Simulation summary

| crystal | symmetry | case | theory | phonon frequency below which 50% of the heat is carried [1/cm] | phonon frequency below which 90% of the heat is carried [1/cm] |
|---|---|---|---|---|---|
| InPSe2S2 | P1 | at 300 K | r2SCAN+rVV10 | 34 | 54 |